Calculated properties

KNa3In2Al2 (space group P-4m2), Sn substituting for In (site 2 of 2), 1 in 8 | PBEsol | unit cell dimension a 5.131 Å | lattice parameter c 7.325 Å | average of the 8 shortest interatomic distances from the doping site 3.232 Å | ΔV_atom/V_atom 0.252 %
hcp Mn | PBE | unit cell dimension a 2.482 Å | lattice parameter c 4.019 Å | density 8.508 g/cm^3 | mean nearest-neighbor separation 2.468 Å | shortest nearest-neighbor distance 2.468 Å; vs experiment: Mn (I-43m): density = 7.42 g/cm³ (293 K)
Pd4Co2Si3 (space group Amm2) | PBEsol | unit cell dimension a 3.582 Å | cell parameter along the b axis 10.32 Å | lattice parameter c 6.242 Å | density 9.037 g/cm^3 | mean nearest-neighbor separation 2.338 Å | shortest nearest-neighbor distance 2.261 Å
LaYO3 (space group P3m1), Ti substituting for Y, under -1.2% of biaxial strain in the (0001) plane, 16.7% Ti | PBE | unit cell dimension a 3.766 Å | lattice parameter c 6.127 Å | average of the 4 shortest interatomic distances from the doping site 1.928 Å | ΔV_atom/V_atom -0.021 %
Zn4CdMgO6 (space group P3m1), point defect N_O (site 6 of 6), 5.56% N | PBEsol | unit cell dimension a 3.269 Å | lattice parameter c 16.22 Å | average of the 4 shortest interatomic distances from the doping site 1.964 Å | ΔV_atom/V_atom 0.061 %
ordered SnS0.25Se1.75 (space group Pm), point defect I_Se (site 4 of 7), 1 in 14 | r2SCAN+D3(BJ) | unit cell dimension a 6.632 Å | cell parameter along the b axis 3.829 Å | lattice parameter c 12.62 Å | average of the 3 shortest interatomic distances from the doping site 3.047 Å | ΔV_atom/V_atom 3.157 %
GaZnPS (space group R3m) | r²SCAN | unit cell dimension a 3.833 Å | lattice parameter c 18.84 Å
Sn5SiC6 (space group P31m) | r²SCAN | unit cell dimension a 6.030 Å | lattice parameter c 5.698 Å
In4TeSe2S (space group Pm) | PBE+D3(BJ) | unit cell dimension a 7.023 Å | cell parameter along the b axis 4.076 Å | lattice parameter c 8.790 Å | density 5.323 g/cm^3 | mean nearest-neighbor separation 2.643 Å | β (conventional cell) 105.6 degrees
Cr2ZnO4 (space group I41/amd), point defect H_O, 1 in 16 | PBE | unit cell dimension a 5.935 Å | lattice parameter c 8.335 Å | average of the 4 shortest interatomic distances from the doping site 1.980 Å | ΔV_atom/V_atom -0.702 %
B2 RuAl (space group Pm-3m), Si substituting for Al, 1 in 16 | r²SCAN | unit cell dimension a 2.977 Å | average of the 8 shortest interatomic distances from the doping site 2.526 Å | ΔV_atom/V_atom -0.564 %
Mg10InAs (space group Amm2), Cd substituting for Mg (site 6 of 7), 3.33% Cd | PBEsol | unit cell dimension a 10.23 Å | cell parameter along the b axis 3.231 Å | lattice parameter c 15.78 Å | average of the 12 shortest interatomic distances from the doping site 3.123 Å | ΔV_atom/V_atom -0.262 %
Al3BAs4 (space group R3m), Zn substituting for Al (site 3 of 3), 1 in 12 | r²SCAN | unit cell dimension a 3.848 Å | lattice parameter c 38.53 Å | average of the 4 shortest interatomic distances from the doping site 2.411 Å | ΔV_atom/V_atom -0.434 %
GeSi5 (space group P3m1) | PBEsol | unit cell dimension a 3.867 Å | lattice parameter c 9.464 Å | density 2.887 g/cm^3 | mean nearest-neighbor separation 2.357 Å | closest contact distance among atoms other than hydrogen 2.347 Å
Zr3Ti4NbN8 (space group Pm), S substituting for N (site 3 of 8), 12.5% S | PBE | unit cell dimension a 5.512 Å | cell parameter along the b axis 3.167 Å | lattice parameter c 10.71 Å | average of the 6 shortest interatomic distances from the doping site 2.503 Å | ΔV_atom/V_atom 6.978 %
W2TaN3 (space group P-6m2), point defect F_N (next to 6 W), 1 in 12 | PBE | unit cell dimension a 2.928 Å | lattice parameter c 8.770 Å | average of the 6 shortest interatomic distances from the doping site 2.385 Å | ΔV_atom/V_atom 2.757 %